First-principles data

Q: What does HSE06 on r2SCAN geometries give for an O atom (neighbours Ga at 1.83 Å (which has 4 O), Ga at 1.84 Å (4 O), Ga at 1.89 Å (3 O); 2.89 Å from the defect) at an O vacancy (charge +1; the missing O was bonded to 3 Ga; nearest metals Ga at 1.8 Å, Ga at 1.8 Å, Ga at 2.8 Å, Ga at 3.1 Å and Ga at 3.6 Å) in amorphous-phase Ga₂O₃ (remark: not checked against measurements; a learned potential made the glass; this form is never the stable one in HSE06)?
A: The ¹⁷O isotropic hyperfine coupling constant is -83.0 MHz, the ¹⁷O HFC tensor principal value of least magnitude is -74.0 MHz, the ¹⁷O hyperfine principal value (intermediate in magnitude) is -74.0 MHz and the principal ¹⁷O hyperfine coupling constant of largest magnitude is -101 MHz.

Task: estimate the BEEF-vdW on rescaled rev-vdW-DF2 geometries result for Mo in place of one Ni atom 4.0 Å below the Ni/Si-terminated NiSi(111) surface (axes b < a < c) (remark: the same calculation in rev-vdW-DF2 missed its lab check on pure metals).
Answer: formation energy of substitutional Mo on the Ni site, referenced to solid Mo and ferromagnetic solid Ni 1.30 eV

Task: estimate the transition-state theory on HSE06-D3(BJ)//r2SCAN+rVV10 result for the reaction C6H6N* + H2O → aniline + OH* at a full inhibitor layer of aniline (bound by aniline + OH* → C6H6N* + H2O; 2.7 per nm²) on amorphous TiO₂ film surface with an areal OH density of 4.1/nm² (10 Pa gas pressure, 1.46 nm² cell) (remark: r2SCAN+rVV10 missed its lab check on layers' densities and losses; a lower path may exist; one patch of a glass that a learned potential made).
Answer: log10 of the net turnover frequency in s⁻¹ at 150 °C, neglecting competing reactions 1.9, log10 of the net turnover frequency in s⁻¹ at 250 °C, neglecting competing reactions 1.7, log10 of the net turnover frequency in s⁻¹ at 350 °C, neglecting competing reactions 1.6 and log10 of the net turnover frequency in s⁻¹ at 450 °C, neglecting competing reactions 1.5

Task: estimate the CCSD(T)//ωB97X-D3(BJ) result for the gas-phase dissociation SnHI → SnI + H (remark: not checked against measurements).
Answer: bond dissociation energy D_0 2.47 eV

Task: estimate the r2SCAN-D4/SMD//B3LYP-D4 result for the aqueous cleavage of the Si-O bond of Si(OH)3-OCH3 (a cluster model of deposited SiO2) by HF2⁻ (3 further explicit waters, etchant at 1 mol/L, associative path) (remark: this method missed its lab check; the change with temperature is unreliable).
Answer: log10 of the Eyring rate constant per bond (s⁻¹) at 80 °C and 1 M etchant 5.4

Task: estimate the B2GP-PLYP-D3(BJ)//ωB97X-D3(BJ) result for the gas-phase DEA channel PH$_2$(CH=CH2) + e⁻ → PH$_2$⁻ + C$_2$H$_3$ (remark: not checked against measurements).
Answer: thermodynamic energy threshold E_thr at 0 K 2.29 eV

Task: estimate the PBEsol on r2SCAN geometries result for an Mo atom occupying an Zr site in amorphous Zr₄₁Si₁₁N₄₈ (unweighted average over sites) (remark: not checked against measurements; a learned potential made the glass; sites were chosen for an easy hop of the host's atom).
Answer: binding energy of the solute–V_Zr pair at neighbouring sites (positive = bound) 0.01 eV, activation barrier for a jump into an adjacent vacant Zr site 1.81 eV and vacancy-assisted diffusion activation energy measured from the Zr self-diffusion value (difference of migration barriers, less the binding to the vacancy) -0.41 eV

Task: estimate the DFT-r2SCAN result for an O atom (bonded to 1 Ga and 3 Zn at 1.86 to 2.05 Å) in amorphous InGaZnO4 of low density (4.75 g/cm³) (defect-free, quenched sample 5) (remark: such values missed their lab check; a learned potential made the glass).
Answer: ¹⁷O QCC (C_Q) -2.78 MHz and η (EFG) 0.42